- the reaction CH3OH* → CH3* + OH* on Mo(321) precovered with 6.3 Br per nm², 1.11 nm² cell: harmonic transition-state theory on RPBE//rev-vdW-DF2 (remark: a structure isn't fully relaxed; the layer rearranges into a higher form than its reference, and a lower one may exist; a lower path, on which other bonds change too, may exist) log10 of the forward rate constant in s⁻¹ (200 °C) 6.7, log10 of the forward rate constant in s⁻¹ (300 °C) 8.2, log10 of the forward rate constant in s⁻¹ (400 °C) 9.3, log10 of the backward rate constant in s⁻¹ (300 °C, per site at unit coverages) -3.4
- the reaction CH3CCHCCH* → CH2CCHCCH* + H* on Sc/Si-terminated ScSi(010) (axes c < a < b): optB88-vdW//rev-vdW-DF2 (remark: the same calculation in rev-vdW-DF2 missed its lab check) activation barrier from the adsorbed reactant 0.80 eV
- Pca2₁ Hf0.5Zr0.5O2 with 3.12% Zn on cation sites, compensated by vacancies on 1.56% of O sites, (111) film with εxx = εyy = +2% in the film plane, one quasirandom Zr16Hf15ZnO63 supercell, monodomain, index 1 for the long axis, index 3 for the polarization direction relative to fluorite: r²SCAN+rVV10 (remark: not checked against measurements) elastic constant C11 283 GPa, elastic constant C22 367 GPa, elastic constant C33 372 GPa, elastic constant C23 115 GPa, elastic constant C13 77 GPa, elastic constant C12 100 GPa
- perfect crystal of fluorite NiSi2, uniaxially strained normal to (111) at 0 K, clamped laterally, no shear deformation, smallest cell, slip suppressed by construction: RPBE (remark: not checked against measurements) ideal tensile strength (the highest normal stress) 24.4 GPa
- oxidative attack of aqueous ClO⁻ on the Ge–H bond of GeH3-H, +3 explicit H2O, 1 M etchant, 1-step oxidation: LC-ωPBE-D3(BJ)/SMD//B3LYP-D4 (remark: this method missed its lab check; the change with temperature is unreliable; B3LYP-D4 and ωB97M-V disagree, so the saddle may be misplaced; only the oxidant's O transfer was searched, and its Cl transfer may be much faster; ωB97M-V's barriers for Ge and SiGe are far above those from measured etch rates) log10 of the Eyring rate per bond in s⁻¹ (80 °C, 1 mol/L of etchant) -12.1
- diffusion of Si within the plane of the Σ3 (111)/[1-10] symmetric tilt GB of FCC Rh: PBEsol (remark: the same calculation in r2SCAN missed its lab check) activation energy including any defect formation (along [1-10]) 3.01 eV, activation energy including any defect formation (along [11-2]) 3.01 eV, activation energy in the easiest direction minus the bulk's -0.23 eV, activation energy in the easiest direction minus the bulk's, plus the segregation energy -0.30 eV
- amorphous phase of In-Ga-Zn-O with 2:1:3 cation stoichiometry, O atom (bonded to 2 In and 2 Zn; 3.42 Å from the defect) at interstitial H (charge -1; as a hydroxyl; nearest metals Zn at 2.5 Å, In at 2.7 Å, Zn at 2.7 Å, Zn at 2.8 Å and In at 3.1 Å): HSE06 on r²SCAN geometries (remark: such values missed their lab check; a learned potential made the glass; metals trap two of the electrons, and in HSE06 such forms are almost never as stable as charge +1; includes a lasting rearrangement of the glass) quadrupole coupling C_Q of ¹⁷O -3.75 MHz
- amorphous Al2O3/amorphous InGaZnO4 heterostructure, O vacancy with added 2 F (charge 0; 2.3 Å into the amorphous Al2O3 from the interface; nearest its centre are F at 1.0 Å, F at 1.3 Å and Al at 1.6 Å) in a stack: PBEsol on HSE06 geometries (remark: atoms' shifts narrowly missed their lab check; one small model of the interface) initial-state Al 2p binding-energy shift caused by the defect (one atom 1.6 Å from the defect's centre) 0.82 eV, initial-state Al 2p binding-energy shift caused by the defect (one atom 2.4 Å from the defect's centre) 0.53 eV, initial-state O 1s binding-energy shift caused by the defect (one atom 2.6 Å from the defect's centre, the lower in value of 2 sorts there) -0.06 eV, initial-state O 1s binding-energy shift caused by the defect (one atom 2.6 Å from the defect's centre, the higher in value of 2 sorts there) 0.33 eV, initial-state Al 2p binding-energy shift caused by the defect (one atom 2.6 Å from the defect's centre) -0.07 eV, initial-state In 3d binding-energy shift caused by the defect (one atom 2.6 Å from the defect's centre) 0.53 eV
- amorphous oxide of Ga and Zn in the atomic ratio 1:5, O atom (neighbours Ga at 1.80 Å (which has 3 O), Ga at 1.86 Å (4 O), Zn at 1.99 Å (4 O); 2.76 Å from the defect) at an O vacancy (charge +2; the missing O was bonded to 2 Ga and 1 Zn; nearest metals Ga at 2.1 Å, Zn at 2.6 Å, Zn at 3.0 Å, Ga at 3.3 Å and Zn at 3.4 Å): LAK with a full core hole on r²SCAN geometries (remark: such values missed their lab check; a learned potential made the glass) shift of the onset of the O K-edge absorption (relative to the same atom without the defect) -0.56 eV, shift of the centroid of the O K-edge absorption (relative to the same atom without the defect) -0.07 eV
- indium antimonide, Co interstitial defect: HSE06 (remark: this charge state isn't settled) distance from the Co atom to its nearest neighbour, Sb (charge +1) 2.66 Å
- clean (0001) surface of titanium, Cl atom (bonded to 3 Ti of the surface) of the adsorbed product of the step WCl5 → WCl4* + Cl*, θ = 0.84 nm⁻²: PBEsol ΔSCF on r²SCAN+rVV10 geometries (remark: not checked against measurements; the product may have lower forms) core-level Cl 2p3/2 binding-energy shift (relative to Cl bonded to H in gaseous HCl, after adding the adsorbate-free surface's work function) -3.22 eV
- gas-phase oxidative addition of GeH4 to Ru(CO)3 to form RuH(GeH3)(CO)3: PW6B95-D3(BJ)//ωB97X-D3(BJ) (remark: the same calculation in ωB97M-V missed its lab check on activation energies) transition-state enthalpy at 298 K (relative to the separated reactants, singlet path, step 2 of 2) -114.7 kJ/mol